hexagonal GdPd2Ga3 (P6/mmm, no. 191) was studied in DFT (PBEsol), where its polycrystalline transverse sound velocity equals 2.519 km s⁻¹ and its θD^el equals 324.7 K. Within PET-OMat-S (machine-learned potential), Ca8ZnCd3Si4 (Pm-3m) is found to have a polycrystalline transverse sound velocity of 2.737 km s⁻¹ and a θD^el of 308.0 K. Within MACE-MPA-0 (machine-learned potential), orthorhombic SrEu2Ag6Si6 (Fmmm, no. 69) is found to have a polycrystalline transverse sound velocity of 2.370 km s⁻¹ and a θD^el of 288.8 K. orthorhombic Ti4VAl (Amm2, no. 38) was studied in DFT (PBEsol), where its polycrystalline transverse sound velocity equals 2.666 km s⁻¹ and its θD^el equals 357.7 K. Within DFT (r2SCAN), trigonal Sr5PbTe6 (P-31m, no. 162) is found to have a polycrystalline transverse sound velocity of 2.004 km s⁻¹ and a θD^el of 197.5 K. monoclinic Mg2La8Ag4ZnCu (P2/m, no. 10) was studied in DFT (PBEsol), where its polycrystalline transverse sound velocity equals 1.300 km s⁻¹ and its θD^el equals 146.8 K. Within DFT (r2SCAN), Co4P4TeSe3 (Pc) is found to have a polycrystalline transverse sound velocity of 4.029 km s⁻¹ and a θD^el of 532.4 K. Within DFT (r2SCAN), orthorhombic HfTiNiSi2 (Pmc21, no. 26) is found to have a polycrystalline transverse sound velocity of 3.682 km s⁻¹ and a θD^el of 497.2 K.